formula & symmetry & case & theory & remark & result \\
\hline
CdHg$_{3}$S$_{2}$Te$_{2}$ & R3m, no. 160 & - & DFT-PBEsol & - & shear modulus (VRH average) 13.88 GPa; VRH Young's modulus 37.96 GPa; elastic constant C$_{11}$ 70.06 GPa; elastic constant C$_{12}$ 36.91 GPa; elastic constant C$_{13}$ 33.74 GPa; elastic constant C$_{33}$ 79.38 GPa \\
Ag3Cu7 & C2/m & - & DFT-PBEsol & - & cell volume per atom 13.0 Å³/atom \\
Cr$_{4}$Mg & I4/m, no. 87 & lattice parameters set to Cr$_{4}$Al values & OFR2 & - & calculated bandgap 0.00 eV \\
In5Ga3Bi8 & C2/m & - & DFT-PBEsol & doubtful & mean density of states in a window of roughly ±0.4 eV centred on E$_{F}$ 0.542 states/eV per atom \\